Simulation summary

1. Sc2Hf2C3Cl2 (P-3m1): DFT-r2SCAN net magnetic moment μ 0.00 μ_B/atom
2. ZnBeS2 (Pca2_1, No. 29): DFT-r2SCAN net magnetic moment μ 0.00 μ_B/atom
3. Y3CuSnS7 (P6_3, No. 173): DFT-r2SCAN net magnetic moment μ 0.00 μ_B/atom
4. Zr4Ge4Sb3As (P4mm, No. 99): DFT-r2SCAN net magnetic moment μ 0.00 μ_B/atom
5. LiMg3Ir2GaGe (P-3m1): r2SCAN+rVV10 net magnetic moment μ 0.00 μ_B/atom
6. ZnAl2SnP4 (I-4, No. 82): r2SCAN+rVV10 net magnetic moment μ 0.00 μ_B/atom
7. Ni2ZnAl (Fm-3m, No. 225): DFT-r2SCAN net magnetic moment μ 0.00 μ_B/atom
8. Zn2PtO4 (Cm, No. 8): DFT-r2SCAN net magnetic moment μ 0.00 μ_B/atom
9. Ti3C2S2 (R-3m, No. 166): DFT-r2SCAN net magnetic moment μ 0.00 μ_B/atom
10. Ba2Pa2O7 (Fd-3m, No. 227): r2SCAN+rVV10 net magnetic moment μ 0.00 μ_B/atom
11. AlSiS3 (C2/m, No. 12): optB86b-vdW net magnetic moment μ 0.00 μ_B/atom
12. Mg4SbTe2Br (I-42m, No. 121): r2SCAN+rVV10 net magnetic moment μ 0.00 μ_B/atom
13. Ti3Si3As2Te (Pmmn, No. 59): DFT-r2SCAN net magnetic moment μ 0.00 μ_B/atom
14. Sc4SeS4 (P-1, No. 2): DFT-r2SCAN net magnetic moment μ 0.00 μ_B/atom
15. Lu15In4HfN20H (R3m, No. 160): DFT-r2SCAN net magnetic moment μ 0.00 μ_B/atom
16. Fe2CoNiSb8 (P-1, No. 2): DFT-r2SCAN net magnetic moment μ 0.02 μ_B/atom